DFT results

formula  case  method  remark  d_min(C_ads-Cu_surf) [Å]
Ni(EtCp)2 adsorbed on bare Cu(111)  coverage 0.67 per nm², intact  rev-vdW-DF2  at best metastable, as a reacted form is lower in r2SCAN+rVV10  2.46